Compound  Symmetry  Functional  Result
orthorhombic ScNi  Cmcm  r2SCAN  theoretical density 5.28 g cm⁻³; decomposition energy ΔEd (compound minus competing phases) 27 meV per atom; energy of cohesion 4.78 eV/atom; DOS at EF 0.72 per eV per atom
monoclinic VCoB8  P21/c  PBE  E_f -0.2 eV/atom
trigonal lithium hexafluorophosphate (LiPF6)  P-31c  HSE06  theoretical electronic band gap 10.7 eV
tetragonal CsAuBrCl2  I4/mmm  r²SCAN+rVV10  E_f -1.2 eV/atom
tetragonal RbV4O8  I4/m  r2SCAN  theoretical density 4.72 g cm⁻³; decomposition energy ΔEd (compound minus competing phases) 20 meV per atom; energy of cohesion 5.85 eV/atom; DOS at EF 0.46 per eV per atom
hexagonal TmMg3  P63/mmc  r2SCAN  theoretical density 4.10 g cm⁻³; decomposition energy ΔEd (compound minus competing phases) 23 meV per atom; DOS at EF 0.86 per eV per atom
Sn3Ge2As2Te5  Cm  rev-vdW-DF2  theoretical lowest direct bandgap 0.21 eV
cubic perovskite RbHgF3  Pm-3m  r2SCAN  incompressibility 60 GPa
rhombohedral LaAcGa2O6  R32  HSE06  theoretical electronic band gap 5.1 eV
orthorhombic Mg7Si2Te3  Imm2  PBE  theoretical density 2.97 g cm⁻³; energy of cohesion 2.70 eV/atom
Ba4NI4F  I222  r²SCAN+rVV10  theoretical electronic band gap 1.8 eV
tetragonal YCu2Si2  I4/mmm  PBE  mean atomic volume 16 A^3/atom